Calculated properties

r2SCAN+rVV10 predicts that InRhSc (space group P-62m, hexagonal) has a total magnetic moment per atom of 0.00 μ_B/atom.